Simulation summary

## α-cristobalite SiO2(101) with OSiMe3 and OH coverages of 2.4 and 2.4 nm⁻², C atom (in C5H8O2; bonded to O and 2 C, and to C of the surface) of reacted acetylacetone (enol) (turned into C6H11O2 (with CH3 from the slab, on Si)), surface concentration Γ = 0.61 nm⁻²
PBEsol ΔSCF on r²SCAN+rVV10 geometries results
remark: its lab check passed, but had no case like this; one of several forms of this termination; other products may be lower
BE(C 1s) relative to E_vac of the surface prior to adsorption (single-line experimental calibration): 291.51 eV